Relaxed structures from a DFT study of the reaction BCl* → B* + Cl* (decomposition of an adsorbed fragment; the group's Cl moves to a surface Ge atom that is two bonds from its site) bridging the two atoms of one dimer (Ge and Ge) on otherwise clean Si(001)-2×1, with its top layer of Ge

They can include metastable forms, forms that only their symmetry keeps from distorting, and reference structures, such as a clean host or a free molecule. Many lattices were held, and may come from another functional. Learned potentials proposed many of the starting structures, and made any amorphous part.

A slab (1 B, 1 Cl, 16 Ge, 32 H and 96 Si atoms), relaxed in r2SCAN+rVV10 with the first 64 atoms held:
146
Lattice="15.3748 0 0 0 15.3748 0 0 0 25" pbc="T T F"
H 1.922 0.789 6
H 5.766 0.789 6
H 9.609 0.789 6
H 13.453 0.789 6
H 1.922 3.055 6
H 5.766 3.055 6
H 9.609 3.055 6
H 13.453 3.055 6
H 1.922 4.633 6
H 5.766 4.633 6
H 9.609 4.633 6
H 13.453 4.633 6
H 1.922 6.899 6
H 5.766 6.899 6
H 9.609 6.899 6
H 13.453 6.899 6
H 1.922 8.476 6
H 5.766 8.476 6
H 9.609 8.476 6
H 13.453 8.476 6
H 1.922 10.742 6
H 5.766 10.742 6
H 9.609 10.742 6
H 13.453 10.742 6
H 1.922 12.32 6
H 5.766 12.32 6
H 9.609 12.32 6
H 13.453 12.32 6
H 1.922 14.586 6
H 5.766 14.586 6
H 9.609 14.586 6
H 13.453 14.586 6
Si 1.922 1.922 6.968
Si 5.766 1.922 6.968
Si 9.609 1.922 6.968
Si 13.453 1.922 6.968
Si 1.922 5.766 6.968
Si 5.766 5.766 6.968
Si 9.609 5.766 6.968
Si 13.453 5.766 6.968
Si 1.922 9.609 6.968
Si 5.766 9.609 6.968
Si 9.609 9.609 6.968
Si 13.453 9.609 6.968
Si 1.922 13.453 6.968
Si 5.766 13.453 6.968
Si 9.609 13.453 6.968
Si 13.453 13.453 6.968
Si 0 1.922 8.327
Si 3.844 1.922 8.327
Si 7.687 1.922 8.327
Si 11.531 1.922 8.327
Si 0 5.766 8.327
Si 3.844 5.766 8.327
Si 7.687 5.766 8.327
Si 11.531 5.766 8.327
Si 0 9.609 8.327
Si 3.844 9.609 8.327
Si 7.687 9.609 8.327
Si 11.531 9.609 8.327
Si 0 13.453 8.327
Si 3.844 13.453 8.327
Si 7.687 13.453 8.327
Si 11.531 13.453 8.327
Si 3.862 0 9.686
Si 7.639 -0.001 9.684
Si 11.544 -0.001 9.683
Si 15.326 -0.001 9.68
Si 3.889 3.841 9.678
Si 7.674 3.844 9.679
Si 11.575 3.844 9.685
Si 15.357 3.843 9.681
Si 3.862 7.688 9.686
Si 7.648 7.687 9.685
Si 11.551 7.686 9.681
Si 15.322 7.688 9.686
Si 3.894 11.531 9.682
Si 7.67 11.534 9.673
Si 11.583 11.533 9.678
Si 15.359 11.529 9.684
Si 9.626 11.538 10.939
Si 1.9 0 10.958
Si 9.587 0.001 10.964
Si 1.941 3.843 10.958
Si 9.624 3.859 10.968
Si 1.9 7.687 10.96
Si 9.598 7.684 10.965
Si 1.945 11.529 10.959
Si 5.786 3.831 11.102
Si 13.473 3.839 11.115
Si 5.754 7.685 11.118
Si 13.427 7.683 11.125
Si 5.792 11.532 11.111
Si 13.473 11.526 11.119
Si 5.748 15.373 11.123
Si 13.432 15.369 11.111
Si 1.923 1.922 12.293
Si 9.61 1.928 12.29
Si 1.918 5.764 12.292
Si 9.634 5.779 12.318
Si 1.926 9.608 12.296
Si 9.647 9.621 12.262
Si 9.617 13.448 12.293
Si 1.926 13.452 12.29
Si 5.772 1.923 12.517
Si 13.457 1.913 12.503
Si 5.748 5.748 12.492
Si 13.44 5.752 12.517
Si 5.77 9.612 12.51
Si 13.438 9.609 12.523
Si 5.775 13.447 12.516
Si 13.456 13.451 12.509
Si 7.806 9.579 13.739
Si 0.074 1.786 13.783
Si 7.772 1.793 13.795
Si 11.463 2.043 13.773
Si 3.772 2.053 13.783
Si 3.765 5.635 13.782
Si 11.444 5.661 13.807
Si 7.748 5.791 13.761
Si 0.067 5.886 13.779
Si 0.071 9.474 13.784
Si 3.776 9.74 13.79
Si 11.418 9.731 13.786
Si 3.774 13.327 13.783
Si 11.464 13.328 13.79
Si 0.078 13.575 13.781
Si 7.774 13.577 13.794
Ge 2.909 0.002 14.592
Ge 10.593 0.001 14.593
Ge 0.931 3.838 14.594
Ge 8.695 3.801 14.647
Ge 2.913 7.688 14.598
Ge 0.939 11.524 14.592
Ge 8.704 11.574 14.648
Ge 11.126 7.715 15.009
Ge 8.098 7.691 15.155
Ge 3.317 3.843 15.398
Ge 11.081 3.829 15.399
Ge 0.522 7.679 15.395
Ge 3.322 11.536 15.398
Ge 11.087 11.529 15.417
Ge 0.528 15.368 15.395
Ge 8.212 15.373 15.4
B 9.706 7.306 16.341
Cl 9.687 6.247 17.706

A slab (1 B, 1 Cl, 16 Ge, 32 H and 96 Si atoms), relaxed in r2SCAN+rVV10 with the first 64 atoms held:
146
Lattice="15.3748 0 0 0 15.3748 0 0 0 25" pbc="T T F"
H 1.922 0.789 6
H 5.766 0.789 6
H 9.609 0.789 6
H 13.453 0.789 6
H 1.922 3.055 6
H 5.766 3.055 6
H 9.609 3.055 6
H 13.453 3.055 6
H 1.922 4.633 6
H 5.766 4.633 6
H 9.609 4.633 6
H 13.453 4.633 6
H 1.922 6.899 6
H 5.766 6.899 6
H 9.609 6.899 6
H 13.453 6.899 6
H 1.922 8.476 6
H 5.766 8.476 6
H 9.609 8.476 6
H 13.453 8.476 6
H 1.922 10.742 6
H 5.766 10.742 6
H 9.609 10.742 6
H 13.453 10.742 6
H 1.922 12.32 6
H 5.766 12.32 6
H 9.609 12.32 6
H 13.453 12.32 6
H 1.922 14.586 6
H 5.766 14.586 6
H 9.609 14.586 6
H 13.453 14.586 6
Si 1.922 1.922 6.968
Si 5.766 1.922 6.968
Si 9.609 1.922 6.968
Si 13.453 1.922 6.968
Si 1.922 5.766 6.968
Si 5.766 5.766 6.968
Si 9.609 5.766 6.968
Si 13.453 5.766 6.968
Si 1.922 9.609 6.968
Si 5.766 9.609 6.968
Si 9.609 9.609 6.968
Si 13.453 9.609 6.968
Si 1.922 13.453 6.968
Si 5.766 13.453 6.968
Si 9.609 13.453 6.968
Si 13.453 13.453 6.968
Si 0 1.922 8.327
Si 3.844 1.922 8.327
Si 7.687 1.922 8.327
Si 11.531 1.922 8.327
Si 0 5.766 8.327
Si 3.844 5.766 8.327
Si 7.687 5.766 8.327
Si 11.531 5.766 8.327
Si 0 9.609 8.327
Si 3.844 9.609 8.327
Si 7.687 9.609 8.327
Si 11.531 9.609 8.327
Si 0 13.453 8.327
Si 3.844 13.453 8.327
Si 7.687 13.453 8.327
Si 11.531 13.453 8.327
Si 3.861 0.001 9.687
Si 7.641 0 9.689
Si 15.322 0 9.684
Si 3.888 3.84 9.676
Si 7.674 3.844 9.686
Si 11.572 3.846 9.689
Si 15.362 3.841 9.68
Si 3.86 7.688 9.681
Si 7.651 7.687 9.685
Si 11.556 7.689 9.675
Si 15.327 7.687 9.683
Si 3.885 11.535 9.673
Si 7.674 11.53 9.679
Si 11.577 11.53 9.684
Si 15.362 11.533 9.676
Si 11.541 15.372 9.686
Si 1.898 0.005 10.96
Si 9.59 0.008 10.975
Si 1.945 3.841 10.96
Si 9.624 3.84 10.982
Si 1.904 7.685 10.96
Si 9.609 7.674 10.961
Si 1.941 11.534 10.956
Si 9.625 11.529 10.968
Si 5.746 0.01 11.125
Si 13.426 0.003 11.117
Si 5.78 3.822 11.103
Si 13.477 3.829 11.107
Si 5.751 7.683 11.108
Si 13.432 7.682 11.116
Si 13.479 11.544 11.105
Si 5.78 11.555 11.094
Si 1.923 1.924 12.303
Si 9.594 1.92 12.316
Si 1.923 5.763 12.296
Si 9.634 5.783 12.317
Si 1.923 9.611 12.287
Si 9.646 9.586 12.29
Si 9.613 13.447 12.307
Si 1.922 13.454 12.29
Si 5.784 1.923 12.536
Si 13.437 1.918 12.517
Si 5.734 5.748 12.481
Si 13.452 5.746 12.496
Si 5.722 9.629 12.466
Si 13.473 9.623 12.487
Si 5.767 13.458 12.515
Si 13.45 13.456 12.512
Si 7.745 5.666 13.71
Si 7.736 9.67 13.694
Si 0.065 1.791 13.783
Si 7.791 1.84 13.801
Si 3.777 2.061 13.794
Si 11.445 2.069 13.802
Si 11.467 5.545 13.777
Si 3.768 5.627 13.795
Si 0.069 5.881 13.773
Si 0.079 9.481 13.778
Si 3.761 9.748 13.787
Si 11.478 9.779 13.756
Si 3.767 13.334 13.781
Si 11.458 13.349 13.799
Si 0.074 13.581 13.782
Si 7.758 13.625 13.806
Ge 2.908 0.012 14.594
Ge 10.57 0.021 14.599
Ge 0.932 3.836 14.599
Ge 2.914 7.686 14.59
Ge 0.939 11.532 14.593
Ge 8.697 11.632 14.643
Ge 11.125 7.672 14.825
Ge 8.193 7.677 14.9
Ge 8.485 3.793 15.005
Ge 8.194 0.037 15.405
Ge 3.319 3.843 15.423
Ge 0.521 7.68 15.386
Ge 3.322 11.543 15.4
Ge 11.082 11.536 15.415
Ge 0.525 15.373 15.394
Ge 11.023 3.829 15.463
B 9.687 7.734 16.128
Cl 7.381 3.886 16.912

A slab (1 B, 1 Cl, 16 Ge, 34 H and 96 Si atoms), relaxed in r2SCAN+rVV10 with the first 64 atoms held:
148
Lattice="15.3748 0 0 0 15.3748 0 0 0 25" pbc="T T F"
H 1.922 0.789 6
H 5.766 0.789 6
H 9.609 0.789 6
H 13.453 0.789 6
H 1.922 3.055 6
H 5.766 3.055 6
H 9.609 3.055 6
H 13.453 3.055 6
H 1.922 4.633 6
H 5.766 4.633 6
H 9.609 4.633 6
H 13.453 4.633 6
H 1.922 6.899 6
H 5.766 6.899 6
H 9.609 6.899 6
H 13.453 6.899 6
H 1.922 8.476 6
H 5.766 8.476 6
H 9.609 8.476 6
H 13.453 8.476 6
H 1.922 10.742 6
H 5.766 10.742 6
H 9.609 10.742 6
H 13.453 10.742 6
H 1.922 12.32 6
H 5.766 12.32 6
H 9.609 12.32 6
H 13.453 12.32 6
H 1.922 14.586 6
H 5.766 14.586 6
H 9.609 14.586 6
H 13.453 14.586 6
Si 1.922 1.922 6.968
Si 5.766 1.922 6.968
Si 9.609 1.922 6.968
Si 13.453 1.922 6.968
Si 1.922 5.766 6.968
Si 5.766 5.766 6.968
Si 9.609 5.766 6.968
Si 13.453 5.766 6.968
Si 1.922 9.609 6.968
Si 5.766 9.609 6.968
Si 9.609 9.609 6.968
Si 13.453 9.609 6.968
Si 1.922 13.453 6.968
Si 5.766 13.453 6.968
Si 9.609 13.453 6.968
Si 13.453 13.453 6.968
Si 0 1.922 8.327
Si 3.844 1.922 8.327
Si 7.687 1.922 8.327
Si 11.531 1.922 8.327
Si 0 5.766 8.327
Si 3.844 5.766 8.327
Si 7.687 5.766 8.327
Si 11.531 5.766 8.327
Si 0 9.609 8.327
Si 3.844 9.609 8.327
Si 7.687 9.609 8.327
Si 11.531 9.609 8.327
Si 0 13.453 8.327
Si 3.844 13.453 8.327
Si 7.687 13.453 8.327
Si 11.531 13.453 8.327
Si 3.86 0 9.685
Si 7.636 0 9.685
Si 11.541 0 9.686
Si 15.323 0 9.682
Si 3.888 3.84 9.675
Si 7.683 3.845 9.686
Si 11.572 3.846 9.691
Si 15.361 3.842 9.678
Si 3.856 7.687 9.682
Si 7.64 7.687 9.678
Si 11.558 7.687 9.676
Si 15.324 7.687 9.682
Si 3.888 11.534 9.675
Si 7.683 11.53 9.686
Si 11.572 11.529 9.69
Si 15.361 11.533 9.678
Si 9.597 7.687 10.94
Si 1.899 0.001 10.959
Si 9.582 0.001 10.969
Si 1.942 3.845 10.957
Si 9.628 3.867 10.993
Si 1.898 7.688 10.96
Si 1.943 11.531 10.957
Si 9.629 11.507 10.993
Si 5.745 -0.001 11.123
Si 13.428 0 11.116
Si 5.784 3.828 11.095
Si 13.479 3.839 11.107
Si 5.745 7.687 11.108
Si 13.436 7.686 11.119
Si 5.785 11.546 11.095
Si 13.479 11.535 11.107
Si 1.923 1.924 12.291
Si 9.613 1.928 12.306
Si 1.92 5.765 12.294
Si 9.648 5.811 12.317
Si 1.921 9.611 12.293
Si 9.649 9.562 12.315
Si 9.614 13.448 12.306
Si 1.924 13.453 12.29
Si 5.769 1.924 12.516
Si 13.456 1.921 12.509
Si 5.742 5.745 12.476
Si 13.453 5.748 12.501
Si 5.741 9.63 12.477
Si 13.453 9.624 12.499
Si 5.769 13.449 12.515
Si 13.456 13.452 12.508
Si 7.744 5.798 13.722
Si 7.745 9.578 13.72
Si 0.076 1.793 13.784
Si 7.764 1.792 13.802
Si 11.464 2.045 13.792
Si 3.77 2.052 13.784
Si 3.77 5.633 13.781
Si 11.469 5.697 13.787
Si 0.069 5.891 13.781
Si 0.069 9.481 13.779
Si 3.769 9.743 13.782
Si 11.47 9.675 13.786
Si 3.77 13.324 13.784
Si 11.465 13.328 13.793
Si 0.077 13.578 13.782
Si 7.765 13.583 13.8
Ge 2.908 0 14.593
Ge 10.599 -0.001 14.603
Ge 0.938 3.844 14.596
Ge 8.687 3.805 14.635
Ge 2.917 7.688 14.588
Ge 0.937 11.527 14.594
Ge 8.691 11.571 14.631
Ge 11.434 7.687 15.117
Ge 7.889 7.689 15.179
Ge 8.213 -0.001 15.405
Ge 3.324 3.844 15.4
Ge 11.073 3.865 15.384
Ge 0.529 7.686 15.391
Ge 3.321 11.532 15.401
Ge 11.076 11.505 15.382
Ge 0.526 15.372 15.395
H 6.653 7.689 16.098
H 12.659 7.687 16.055
B 9.684 7.69 16.179
Cl 9.668 7.697 17.92

A slab (1 B, 1 Cl, 16 Ge, 32 H and 96 Si atoms), relaxed in r2SCAN+rVV10 with the first 64 atoms held:
146
Lattice="15.3748 0 0 0 15.3748 0 0 0 25" pbc="T T F"
H 1.922 0.789 6
H 5.766 0.789 6
H 9.609 0.789 6
H 13.453 0.789 6
H 1.922 3.055 6
H 5.766 3.055 6
H 9.609 3.055 6
H 13.453 3.055 6
H 1.922 4.633 6
H 5.766 4.633 6
H 9.609 4.633 6
H 13.453 4.633 6
H 1.922 6.899 6
H 5.766 6.899 6
H 9.609 6.899 6
H 13.453 6.899 6
H 1.922 8.476 6
H 5.766 8.476 6
H 9.609 8.476 6
H 13.453 8.476 6
H 1.922 10.742 6
H 5.766 10.742 6
H 9.609 10.742 6
H 13.453 10.742 6
H 1.922 12.32 6
H 5.766 12.32 6
H 9.609 12.32 6
H 13.453 12.32 6
H 1.922 14.586 6
H 5.766 14.586 6
H 9.609 14.586 6
H 13.453 14.586 6
Si 1.922 1.922 6.968
Si 5.766 1.922 6.968
Si 9.609 1.922 6.968
Si 13.453 1.922 6.968
Si 1.922 5.766 6.968
Si 5.766 5.766 6.968
Si 9.609 5.766 6.968
Si 13.453 5.766 6.968
Si 1.922 9.609 6.968
Si 5.766 9.609 6.968
Si 9.609 9.609 6.968
Si 13.453 9.609 6.968
Si 1.922 13.453 6.968
Si 5.766 13.453 6.968
Si 9.609 13.453 6.968
Si 13.453 13.453 6.968
Si 0 1.922 8.327
Si 3.844 1.922 8.327
Si 7.687 1.922 8.327
Si 11.531 1.922 8.327
Si 0 5.766 8.327
Si 3.844 5.766 8.327
Si 7.687 5.766 8.327
Si 11.531 5.766 8.327
Si 0 9.609 8.327
Si 3.844 9.609 8.327
Si 7.687 9.609 8.327
Si 11.531 9.609 8.327
Si 0 13.453 8.327
Si 3.844 13.453 8.327
Si 7.687 13.453 8.327
Si 11.531 13.453 8.327
Si 3.862 0 9.685
Si 7.639 0.001 9.684
Si 11.545 0.001 9.682
Si 15.327 0 9.68
Si 3.893 3.844 9.682
Si 7.669 3.841 9.673
Si 11.582 3.842 9.677
Si 15.358 3.845 9.684
Si 3.86 7.687 9.686
Si 7.645 7.688 9.687
Si 11.549 7.689 9.682
Si 15.32 7.687 9.687
Si 3.889 11.533 9.678
Si 7.674 11.532 9.678
Si 11.575 11.53 9.683
Si 15.358 11.531 9.681
Si 9.625 3.841 10.938
Si 1.902 0 10.958
Si 9.588 -0.001 10.964
Si 1.944 3.845 10.959
Si 1.898 7.687 10.96
Si 9.597 7.69 10.968
Si 1.942 11.531 10.957
Si 9.624 11.515 10.963
Si 5.748 0.001 11.122
Si 13.432 0.001 11.11
Si 5.791 3.841 11.111
Si 13.472 3.846 11.118
Si 5.751 7.688 11.12
Si 13.425 7.689 11.128
Si 5.786 11.541 11.103
Si 13.472 11.532 11.113
Si 1.926 1.923 12.292
Si 9.618 1.929 12.289
Si 1.921 5.765 12.296
Si 9.641 5.755 12.27
Si 1.917 9.61 12.292
Si 9.631 9.598 12.316
Si 9.615 13.445 12.288
Si 1.925 13.453 12.292
Si 5.773 1.927 12.516
Si 13.456 1.92 12.506
Si 5.766 5.76 12.51
Si 13.435 5.76 12.523
Si 5.746 9.625 12.496
Si 13.44 9.62 12.518
Si 5.773 13.45 12.515
Si 13.458 13.456 12.502
Si 7.797 5.796 13.744
Si 0.077 1.794 13.781
Si 7.776 1.797 13.788
Si 11.465 2.046 13.785
Si 3.773 2.053 13.785
Si 3.771 5.637 13.789
Si 11.418 5.63 13.789
Si 0.067 5.892 13.784
Si 0.067 9.483 13.782
Si 7.746 9.582 13.762
Si 3.762 9.744 13.785
Si 11.441 9.716 13.806
Si 3.773 13.324 13.785
Si 11.466 13.324 13.775
Si 0.076 13.582 13.78
Si 7.775 13.579 13.789
Ge 2.91 0.001 14.592
Ge 0.936 3.845 14.595
Ge 8.698 3.799 14.65
Ge 2.907 7.689 14.596
Ge 0.934 11.531 14.593
Ge 8.693 11.572 14.649
Ge 10.598 15.37 14.586
Ge 11.125 7.656 14.998
Ge 8.055 7.683 15.17
Ge 0.526 0 15.394
Ge 8.219 0 15.391
Ge 3.319 3.843 15.401
Ge 11.085 3.834 15.426
Ge 0.519 7.688 15.395
Ge 3.317 11.535 15.401
Ge 11.078 11.543 15.409
B 9.695 8.064 16.318
Cl 9.671 9.095 17.704

A slab (1 B, 1 Cl, 16 Ge, 32 H and 96 Si atoms), relaxed in r2SCAN+rVV10 with the first 64 atoms held:
146
Lattice="15.3748 0 0 0 15.3748 0 0 0 25" pbc="T T F"
H 1.922 0.789 6
H 5.766 0.789 6
H 9.609 0.789 6
H 13.453 0.789 6
H 1.922 3.055 6
H 5.766 3.055 6
H 9.609 3.055 6
H 13.453 3.055 6
H 1.922 4.633 6
H 5.766 4.633 6
H 9.609 4.633 6
H 13.453 4.633 6
H 1.922 6.899 6
H 5.766 6.899 6
H 9.609 6.899 6
H 13.453 6.899 6
H 1.922 8.476 6
H 5.766 8.476 6
H 9.609 8.476 6
H 13.453 8.476 6
H 1.922 10.742 6
H 5.766 10.742 6
H 9.609 10.742 6
H 13.453 10.742 6
H 1.922 12.32 6
H 5.766 12.32 6
H 9.609 12.32 6
H 13.453 12.32 6
H 1.922 14.586 6
H 5.766 14.586 6
H 9.609 14.586 6
H 13.453 14.586 6
Si 1.922 1.922 6.968
Si 5.766 1.922 6.968
Si 9.609 1.922 6.968
Si 13.453 1.922 6.968
Si 1.922 5.766 6.968
Si 5.766 5.766 6.968
Si 9.609 5.766 6.968
Si 13.453 5.766 6.968
Si 1.922 9.609 6.968
Si 5.766 9.609 6.968
Si 9.609 9.609 6.968
Si 13.453 9.609 6.968
Si 1.922 13.453 6.968
Si 5.766 13.453 6.968
Si 9.609 13.453 6.968
Si 13.453 13.453 6.968
Si 0 1.922 8.327
Si 3.844 1.922 8.327
Si 7.687 1.922 8.327
Si 11.531 1.922 8.327
Si 0 5.766 8.327
Si 3.844 5.766 8.327
Si 7.687 5.766 8.327
Si 11.531 5.766 8.327
Si 0 9.609 8.327
Si 3.844 9.609 8.327
Si 7.687 9.609 8.327
Si 11.531 9.609 8.327
Si 0 13.453 8.327
Si 3.844 13.453 8.327
Si 7.687 13.453 8.327
Si 11.531 13.453 8.327
Si 3.862 0 9.685
Si 7.641 0 9.686
Si 11.543 0 9.684
Si 15.325 0 9.681
Si 3.892 3.843 9.681
Si 7.669 3.841 9.674
Si 11.58 3.843 9.679
Si 15.358 3.844 9.682
Si 3.861 7.687 9.686
Si 7.645 7.687 9.686
Si 11.55 7.687 9.681
Si 15.322 7.687 9.685
Si 3.891 11.531 9.681
Si 7.669 11.534 9.674
Si 11.58 11.532 9.679
Si 15.358 11.531 9.683
Si 9.624 3.845 10.945
Si 9.624 11.53 10.945
Si 1.901 0 10.958
Si 9.588 0 10.969
Si 1.943 3.844 10.958
Si 1.899 7.687 10.96
Si 9.597 7.687 10.964
Si 1.943 11.53 10.958
Si 5.749 0 11.123
Si 13.43 0 11.113
Si 5.79 3.839 11.109
Si 13.472 3.844 11.116
Si 5.751 7.687 11.119
Si 13.427 7.687 11.124
Si 5.789 11.536 11.109
Si 13.472 11.53 11.116
Si 1.925 1.922 12.292
Si 9.617 1.932 12.293
Si 1.92 5.765 12.294
Si 9.634 5.762 12.282
Si 1.92 9.609 12.294
Si 9.634 9.613 12.282
Si 9.618 13.443 12.293
Si 1.925 13.452 12.292
Si 5.774 1.926 12.517
Si 13.455 1.921 12.507
Si 5.762 5.757 12.505
Si 13.438 5.76 12.517
Si 5.762 9.617 12.506
Si 13.438 9.615 12.518
Si 5.774 13.449 12.516
Si 13.455 13.454 12.507
Si 0.076 1.793 13.782
Si 7.775 1.8 13.792
Si 3.773 2.052 13.785
Si 11.465 2.053 13.788
Si 3.769 5.636 13.786
Si 11.424 5.641 13.784
Si 7.782 5.808 13.752
Si 0.067 5.892 13.782
Si 0.067 9.481 13.783
Si 7.782 9.564 13.752
Si 3.769 9.741 13.787
Si 11.424 9.734 13.784
Si 3.773 13.324 13.785
Si 11.465 13.323 13.788
Si 0.076 13.58 13.782
Si 7.775 13.572 13.792
Ge 2.909 0.001 14.592
Ge 10.599 0 14.59
Ge 0.935 3.844 14.594
Ge 8.691 3.81 14.65
Ge 2.909 7.688 14.595
Ge 0.935 11.529 14.594
Ge 8.691 11.562 14.649
Ge 11.097 7.688 14.964
Ge 8.019 7.686 15.204
Ge 0.526 -0.001 15.394
Ge 8.218 -0.001 15.391
Ge 3.319 3.843 15.4
Ge 11.082 3.847 15.419
Ge 0.521 7.686 15.395
Ge 3.319 11.533 15.401
Ge 11.082 11.529 15.419
B 9.719 7.686 16.407
Cl 9.723 7.682 18.123

A slab (1 B, 1 Cl, 16 Ge, 32 H and 96 Si atoms), relaxed in r2SCAN+rVV10 with the first 64 atoms held:
146
Lattice="15.3748 0 0 0 15.3748 0 0 0 25" pbc="T T F"
H 1.922 0.789 6
H 5.766 0.789 6
H 9.609 0.789 6
H 13.453 0.789 6
H 1.922 3.055 6
H 5.766 3.055 6
H 9.609 3.055 6
H 13.453 3.055 6
H 1.922 4.633 6
H 5.766 4.633 6
H 9.609 4.633 6
H 13.453 4.633 6
H 1.922 6.899 6
H 5.766 6.899 6
H 9.609 6.899 6
H 13.453 6.899 6
H 1.922 8.476 6
H 5.766 8.476 6
H 9.609 8.476 6
H 13.453 8.476 6
H 1.922 10.742 6
H 5.766 10.742 6
H 9.609 10.742 6
H 13.453 10.742 6
H 1.922 12.32 6
H 5.766 12.32 6
H 9.609 12.32 6
H 13.453 12.32 6
H 1.922 14.586 6
H 5.766 14.586 6
H 9.609 14.586 6
H 13.453 14.586 6
Si 1.922 1.922 6.968
Si 5.766 1.922 6.968
Si 9.609 1.922 6.968
Si 13.453 1.922 6.968
Si 1.922 5.766 6.968
Si 5.766 5.766 6.968
Si 9.609 5.766 6.968
Si 13.453 5.766 6.968
Si 1.922 9.609 6.968
Si 5.766 9.609 6.968
Si 9.609 9.609 6.968
Si 13.453 9.609 6.968
Si 1.922 13.453 6.968
Si 5.766 13.453 6.968
Si 9.609 13.453 6.968
Si 13.453 13.453 6.968
Si 0 1.922 8.327
Si 3.844 1.922 8.327
Si 7.687 1.922 8.327
Si 11.531 1.922 8.327
Si 0 5.766 8.327
Si 3.844 5.766 8.327
Si 7.687 5.766 8.327
Si 11.531 5.766 8.327
Si 0 9.609 8.327
Si 3.844 9.609 8.327
Si 7.687 9.609 8.327
Si 11.531 9.609 8.327
Si 0 13.453 8.327
Si 3.844 13.453 8.327
Si 7.687 13.453 8.327
Si 11.531 13.453 8.327
Si 3.867 0 9.69
Si 7.657 0.005 9.704
Si 11.544 -0.001 9.692
Si 15.321 0.003 9.692
Si 3.887 3.842 9.681
Si 7.659 3.836 9.676
Si 11.58 3.839 9.675
Si 15.363 3.84 9.679
Si 3.852 7.691 9.677
Si 7.632 7.692 9.666
Si 11.555 7.689 9.665
Si 15.344 7.695 9.663
Si 3.891 11.531 9.685
Si 7.677 11.53 9.688
Si 11.579 11.531 9.689
Si 15.344 11.526 9.697
Si 9.622 3.785 10.936
Si 9.587 7.699 10.918
Si 1.903 0.003 10.963
Si 9.609 0.008 11.007
Si 1.941 3.843 10.965
Si 1.902 7.687 10.962
Si 1.939 11.532 10.959
Si 9.632 11.539 10.976
Si 5.755 0.005 11.134
Si 13.42 0.006 11.135
Si 5.779 3.833 11.116
Si 13.475 3.835 11.102
Si 5.74 7.698 11.098
Si 13.458 7.717 11.072
Si 5.792 11.539 11.121
Si 13.456 11.514 11.151
Si 9.533 5.741 12.171
Si 1.929 1.923 12.302
Si 1.9 5.766 12.298
Si 1.926 9.61 12.294
Si 9.697 9.596 12.282
Si 9.626 13.45 12.336
Si 1.926 13.453 12.294
Si 9.618 1.929 12.357
Si 13.468 5.792 12.422
Si 5.779 1.924 12.541
Si 13.452 1.939 12.536
Si 5.693 5.781 12.475
Si 5.751 9.606 12.508
Si 5.779 13.453 12.533
Si 13.452 13.453 12.527
Si 13.416 9.578 12.55
Si 11.407 5.891 13.537
Si 7.717 5.732 13.671
Si 7.787 9.633 13.737
Si 0.079 1.791 13.79
Si 7.784 1.82 13.816
Si 3.773 2.064 13.802
Si 3.736 5.64 13.795
Si 0.035 5.89 13.775
Si 0.068 9.471 13.773
Si 3.764 9.741 13.798
Si 3.77 13.331 13.789
Si 11.471 13.316 13.832
Si 0.08 13.577 13.788
Si 7.772 13.604 13.833
Si 11.483 2.096 13.871
Si 11.428 9.436 13.882
Ge 8.843 7.639 14.496
Ge 2.91 0.009 14.6
Ge 0.919 3.849 14.595
Ge 2.882 7.693 14.603
Ge 0.932 11.52 14.595
Ge 8.75 11.6 14.643
Ge 10.583 0.009 14.685
B 10.877 7.61 14.652
Ge 8.391 3.843 14.939
Ge 10.881 4.085 15.201
Ge 8.187 0.028 15.435
Ge 3.304 3.853 15.424
Ge 0.487 7.679 15.39
Ge 11.104 11.412 15.381
Ge 3.316 11.539 15.406
Ge 0.527 15.371 15.404
Ge 12.031 6.302 15.904
Cl 7.426 3.998 16.91
